formula; case; method; remark; quadrupole coupling C_Q of ¹⁷O [MHz]
glassy InGaZnO4; "O atom (bonded to 1 In and 3 Zn; to 1 In and 2 Zn without the defect; 3.10 Å from the defect) at an O vacancy (charge +2; the missing O was bonded to 1 In and 2 Ga; nearest metals In at 2.1 Å, Ga at 2.6 Å, Ga at 2.7 Å, Ga at 2.8 Å and Zn at 3.0 Å)"; HSE06 on r2SCAN geometries; "such values missed their lab check; a learned potential made the glass; includes a lasting rearrangement of the glass"; -4.06